Compound  Symmetry  System  Method  Remark  Result
Ir2Ti2Ca  I4/mmm, no. 139  -  rSCAN  -  electronic density of states near the Fermi level (within about 0.2 eV) 0.782 states/eV per atom
CoIrMoW  Pmmm, no. 47  +1.2% (001) biaxial strain  HSE06 hybrid DFT  -  electronic density of states near the Fermi level (within about 0.2 eV) 0.369 states/eV per atom; mean Fermi velocity ⟨vF⟩ 8.038 10⁵ m/s; strain-induced change in total energy 6.634 meV/atom; average in-plane stress (tensile positive) 6.726 GPa
ZrHfCSe  R3m, no. 160  -  DFT (PBEsol)  -  electronic density of states near the Fermi level (within about 0.2 eV) 0.112 states/eV per atom; VRH shear modulus G 122.6 GPa; VRH Young's modulus 296.8 GPa; C11 311.6 GPa; C12 80.68 GPa; C13 107.1 GPa
RuSi2  I4/mcm, no. 140  -  DFT (PBEsol)  -  electronic density of states near the Fermi level (within about 0.2 eV) 0.427 states/eV per atom
MoPt2Al  P4/mmm  -  HSE06 hybrid DFT  -  electronic density of states near the Fermi level (within about 0.2 eV) 0.573 states/eV per atom; mean Fermi velocity ⟨vF⟩ 5.080 10⁵ m/s; VRH shear modulus G 103.4 GPa; VRH Young's modulus 273.4 GPa; C11 491.2 GPa; C12 59.66 GPa
Zr3ScC  Pm-3m, no. 221  same cell size and shape as ScZr3O  LAK  doubtful  electronic density of states near the Fermi level (within about 0.2 eV) 1.018 states/eV per atom
Au2Ta  P6/mmm, no. 191  -  GW (G0W0 from PBE)  -  electronic density of states near the Fermi level (within about 0.2 eV) 0.277 states/eV per atom; mean Fermi velocity ⟨vF⟩ 7.460 10⁵ m/s
Ag2Al5  C2/m  -  r2SCAN+rVV10  -  electronic density of states near the Fermi level (within about 0.2 eV) 0.307 states/eV per atom
Ba2Pd3P  Pmm2  -  HSE06 hybrid DFT  -  electronic density of states near the Fermi level (within about 0.2 eV) 0.424 states/eV per atom
SrRaF2  R-3m, no. 166  -  DFT (PBEsol)  -  electronic density of states near the Fermi level (within about 0.2 eV) 0.287 states/eV per atom; mean Fermi velocity ⟨vF⟩ 2.790 10⁵ m/s; VRH shear modulus G 14.87 GPa; VRH Young's modulus 39.06 GPa; C11 56.81 GPa; C12 25.72 GPa
InAgAuPd  I-4m2, no. 119  -  LDA (VWN)  -  electronic density of states near the Fermi level (within about 0.2 eV) 0.384 states/eV per atom; mean Fermi velocity ⟨vF⟩ 9.438 10⁵ m/s
Sn2Co  Fm-3m, no. 225  +1% (001) biaxial strain  WC  -  electronic density of states near the Fermi level (within about 0.2 eV) 0.581 states/eV per atom; mean Fermi velocity ⟨vF⟩ 5.575 10⁵ m/s; strain-induced change in total energy 2.309 meV/atom; average in-plane stress (tensile positive) 1.887 GPa